[r2SCAN+rVV10] polar orthorhombic (Pca21) Hf0.5Zr0.5O2 with Bi on 12.5% of the cation sites and compensating vacancies on 3.12% of the O sites, stress-free, one quasi-random Hf14Zr14Bi4O62 cell: effective coordination number of Bi = 5.6, mean Bi bond length = 2.288 Å, effective coordination number of Hf = 6.5, mean Hf bond length = 2.126 Å, effective coordination number of Zr = 6.3, mean Zr bond length = 2.133 Å
[optB88-vdW//r2SCAN+rVV10] clean ruthenium (0001) surface, reaction Hf(NMe2)4 → Hf(NMe2)3* + NMe2* (Hf(NMe2)4 = tetrakis(dimethylamido)hafnium) at a full inhibitor layer of methanesulfonic acid (bound by MeSO3H → CH3SO3* + ½ H2; 5.7 per nm²), less one molecule per cell,, 1.57 nm² of surface per supercell (remark: not checked against measurements; from a constrained structure, not a true saddle): ETS − E(separated reactants) = 3.13 eV, transition-state energy relative to the adsorbed state = 4.69 eV, ΔETS = ETS(with inhibitor) − ETS(without inhibitor), best site on each surface = 5.69 eV
[transition-state theory on rev-vdW-DF2//r2SCAN+rVV10] clean molybdenum (110) surface, reaction Hf(NMe2)4 → C8H23HfN4* + H* (by C-H scission; Hf(NMe2)4 = tetrakis(dimethylamido)hafnium) at a full inhibitor layer of pyridine (bound by pyridine → C5H4N* + ½ H2; 4.6 per nm²), at a gas pressure of 10 Pa, in a 1.54 nm² simulation cell (remark: not checked against measurements; a product has no bond to the surface, and might desorb; assumes that the H is carried off; with estimated vibrations): log10 of the site-normalised net rate (s⁻¹) at 150 °C, parallel reactions not considered = -24.0, log10 of the site-normalised net rate (s⁻¹) at 250 °C, parallel reactions not considered = -20.6, log10 of the site-normalised net rate (s⁻¹) at 350 °C, parallel reactions not considered = -18.3
[PBEsol on HSE06 geometries] SiO2 on 4H-SiC(0001) and (000-1) (model 3), C dangling bond (backed by three Si) with added F (charge 0; at the interface at the C face (000-1) of 4H-SiC; nearest its centre are C at 0.7 Å, F at 0.7 Å and Si at 2.2 Å) in a stack (remark: atoms' shifts narrowly missed their lab check; one small model of the interface): initial-state shift in the 1s binding energy of one carbon atom caused by the defect centered 0.7 Å away = 1.75 eV, defect-induced Si 2p XPS binding energy shift in the initial-state approximation, averaged over 2 atoms located 2.2 Å from the center of the defect = -0.01 eV, initial-state shift in the 2p binding energy of one silicon atom caused by the defect centered 2.3 Å away = -0.01 eV, initial-state shift in the 1s binding energy of one oxygen atom caused by the defect centered 3.0 Å away = -0.13 eV, initial-state shift in the 1s binding energy of one oxygen atom caused by the defect centered 3.1 Å away = -0.09 eV, initial-state shift in the 1s binding energy of one carbon atom caused by the defect centered 3.1 Å away = 0.05 eV
[binary-encounter-Bethe (BEB) theory on Hartree-Fock orbitals with an ωB97M-V threshold] gaseous InF3(PMe3), name: trifluoro(trimethylphosphine)indium (remark: not checked against measurements): rate coefficient for ionization by electron impact (Maxwell–Boltzmann distribution, k_BT_e = 2 eV) = 1.2e-16 m³/s, rate coefficient for ionization by electron impact (Maxwell–Boltzmann distribution, k_BT_e = 3 eV) = 1.3e-15 m³/s, rate coefficient for ionization by electron impact (Maxwell–Boltzmann distribution, k_BT_e = 5 eV) = 1.2e-14 m³/s, rate coefficient for ionization by electron impact (Maxwell–Boltzmann distribution, k_BT_e = 10 eV) = 8.4e-14 m³/s
[optB88-vdW//r2SCAN+rVV10] clean cobalt (0001) surface, HfCl4 adsorbed on a full inhibitor layer of butanethiol (bound by BuSH → C4H9S* + ½ H2; 6.1 per nm²), less one molecule per cell,, 1.47 nm² of surface per supercell (remark: not checked against measurements): molecular adsorption energy (negative if bound) = -0.59 eV
[ωB97M-V//ωB97X-D3(BJ)] gas-phase reaction HN(CH3)2 + cyclo[NHSiH2NHSiH2] → CH3N(CH3)SiH2NHSiH2NH2, second reactant: a molecular model of a silazane ring of two Si; surface modeled: silicon nitride: transmission coefficient κ (Eckart tunneling, highest TS, 100 °C) = 1.2, transmission coefficient κ (Eckart tunneling, highest TS, 200 °C) = 1.1, transmission coefficient κ (Eckart tunneling, highest TS, 300 °C) = 1.1, transmission coefficient κ (Eckart tunneling, highest TS, 400 °C) = 1.1
[r2SCAN (VASP)] SiC (P63mc), Si on C's site at the quadruple Shockley stacking fault (4,4) on (0001), 4H polytype, Zhdanov numbers counted towards the Si face, charge 0: d_min(Si–Si) at the site nearest the fault plane = 2.143 Å, off-center displacement of Si at the site closest to the fault plane = 0.00 Å, nearest-neighbor Si–Si distance far from the fault = 2.146 Å, off-site shift Δr(Si) at a site remote from the fault = 0.02 Å, relaxation volume far from the fault = 15.7 Å³
[LAK on r2SCAN geometries] amorphous ternary oxide containing indium and gallium in a mole ratio of 3 to 1, O atom (neighbours In at 2.04 Å (which has 5 O), In at 2.13 Å (6 O), In at 2.14 Å (6 O), Ga at 2.34 Å (4 O); 2.54 Å from the defect) at an O vacancy holding two H (charge 0; as two H on metals; the missing O was bonded to 1 In and 2 Ga; nearest metals Ga at 1.9 Å, Ga at 2.0 Å, In at 2.3 Å, In at 3.2 Å and Ga at 3.2 Å) (remark: such values missed their lab check; a learned potential made the glass): electric quadrupole coupling constant C_Q of the O-17 nucleus = 2.04 MHz, electric field gradient asymmetry parameter = 0.43
[r2SCAN+rVV10] organosilicate glass (SiCOH) with CH3/Si = 1 (Si22C22O33H66 model), reaction Si-O + H2 → Si-H + H-O of one molecule with one Si-O bond, reactant complex, for one Si–O bond (1.64 Å, Si–O–Si angle 137°) chosen for a low-lying TS, with 2 O and 2 C around the attacked Si and 2 Si around the leaving O (remark: the glass is a bond-switching model): atoms-in-molecules (AIM) charge on the Si undergoing attack = 3.04 e, Bader effective charge of the departing O atom = -1.64 e, Bader charge of the molecule's attacking hydrogen = -0.02 e, net Bader charge on the transferring H = 0.02 e
[ωB97M-V//ωB97X-D3(BJ)] gaseous N2H, name: diazenyl radical: proportion of H 1s character in the extra electron's orbital at the fragmented anion geometry = 85 %, fraction of the fragmented anion's excess-electron orbital lying outside the occupied free-atom shells = 15 %, excess-electron orbital RMS radius, dissociated anion = 1.6 Å
[rev-vdW-DF2] sublimation 1/4 Zn4(OCH2tBu)4(Et)4(s) → ZnC7H16O(g), molecular crystal, SG P42/n, 2 f.u./primitive cell (remark: this method missed its lab check on differences between like compounds; probably too high, as the crystal has no thermal expansion or disorder; a very soft mode may overstate the entropy and pressure): Δ_subS at 298 K and 1 bar = 235 J/(mol K)
[ωB97M-V//PBE0-D3(BJ)] gas-phase reaction Ti(C5Me5)Et3 → Ti(C5Me5)HEt2 + C2H4 (remark: not checked against measurements): one-step activation enthalpy at 298 K = 133.0 kJ mol⁻¹, GTS − G_reactants at 298 K and 1 bar, single step = 135 kJ mol⁻¹, GTS − G_reactants at 500 K and 1 bar, single step = 137 kJ mol⁻¹, GTS − G_reactants at 700 K and 1 bar, single step = 138 kJ mol⁻¹
[ωB97M-V//ωB97X-D3(BJ)] gaseous Ti(GeH3)Cl3, name: trichloro(germyl)titanium: energy change of the cation on relaxation from the neutral geometry (with rearrangement) = -1.78 eV, E(anion//anion) − E(anion//neutral) = -0.56 eV
[ωB97M-V//ωB97X-D3(BJ)] removal of one neutral chlorine atom from GeCl3(O2CH)⁺ in vacuum to leave GeCl2(O2CH)⁺ (remark: not checked against measurements): ΔE of dissociation at 0 K = 0.90 eV
[r2SCAN+rVV10] a-TiO2 (4.1 OH/nm²), reaction O-H* + MoO2Cl2 → O-MoO2Cl* + HCl at a full inhibitor layer of 3-hexyne (bound by hexyne + H* → C6H11*; 2.7 per nm²), less one molecule per cell,, 1.46 nm² of surface per supercell (remark: an unconfirmed saddle; one patch of a glass that a learned potential made): Bader charge on the reacting H atom in the transition state = 0.46 e, Bader charge on the reacting Mo atom in the transition state = 2.60 e, Bader charge on the reacting Cl atom in the transition state = -0.51 e
[DFT (PBEsol)] Al adatom on the C2/m CuAl(20-1) slab terminated by a plane of Al and Cu atoms, ideal cut, cell with β = 125° (remark: the same calculation in r2SCAN missed its lab check on pure metals' adatoms; another, rearranged cut of this plane is lower; this ideal face wouldn't be stable in equilibrium): Em (∥ [0-10]) = 0.64 eV, migration barrier perpendicular to [0-10] = 1.26 eV
[r2SCAN on r2SCAN+rVV10 geometries] adsorbate-free Cu(111), C atom (bonded to 2 H, C and Al; one of 2 alike) of intact adsorbed AlEt3, coverage 1.14 × 10¹⁴ cm⁻²: ground-state q_Bader(C) = -0.56 e, Bader charge on C in the core-hole state, including the charge of the hole = -1.29 e, adsorbate's uptake of Bader electrons in response to core ionisation (overstates the charge transfer) = 0.52
[PBEsol on rescaled r2SCAN geometries (VASP)] Al (Fm-3m), Zn substituting for Al at an intrinsic stacking fault (ISF) on (111) (remark: not checked against measurements): segregation energy at the site closest to the fault plane (negative = bound) = 0.008 eV, E_seg at the most stable site near the fault, negative for binding = -0.010 eV
[detailed balance with unit sticking on optB88-vdW//rev-vdW-DF2] adsorbed NH3 on the Si termination of C49-TiSi2(021) (indexed with a < c < b) (remark: the same calculation in rev-vdW-DF2 missed its lab check on binding energies): log10 of the rate constant for desorption in s⁻¹ at 200 °C = 9.1, log10 of the rate constant for desorption in s⁻¹ at 300 °C = 10.2, log10 of the rate constant for desorption in s⁻¹ at 400 °C = 11.0
[RPBE] L12 ScAl3, Nb incorporated on the Al sublattice (remark: not checked against measurements): relaxation volume ΔV_rel = 7.6 Å³, minimum dE_f/dε over defect orientations for biaxial tensile strain in the (001) plane = -84 meV/%, max. slope of formation energy vs. (001) in-plane biaxial tensile strain across orientational variants of the defect = -16 meV/%, strain sensitivity of the defect formation energy under [100] uniaxial tensile stress, signed minimum over orientations = -63 meV/%, rate of change of the formation energy with uniaxial-stress tensile strain along [100], highest value over orientations = -7 meV/%
[B2GP-PLYP-D3(BJ)//ωB97X-D3(BJ)] electron-attachment-induced fragmentation of vapor-phase AlF(NH2)2 into Al(NH2)2⁻ and neutral F (remark: not checked against measurements): thermodynamic threshold energy at 0 K = 5.89 eV
[HSE06 on r2SCAN geometries] AlN (P63mc), Al PKA, wurtzite structure, bonded to 4 N, 192-atom cell at 0 K, kicked along [0.78 0.11 -0.89 -1], 52° from pointing at a bonded neighbour, on a line that passes 1.0 Å from the Al atom 4.2 Å ahead, one trajectory after a recoil of 42.8 eV (remark: not checked against measurements): maximum potential energy along the trajectory relative to the perfect crystal = 32.72 eV
[rev-vdW-DF2] atomic H on the Ru/Si-terminated CsCl-type RuSi(110) surface, 7 H* per cell, areal density 9.6 nm⁻², weakest-binding H at its minimum-energy site, other H* staying adsorbed: H local vibrational mode (LVM) frequency, lowest of three, host frozen = 261 cm⁻¹, middle of the three vibrational frequencies of H (host atoms fixed) = 582 cm⁻¹, H local vibrational mode (LVM) frequency, highest of three, host frozen = 1881 cm⁻¹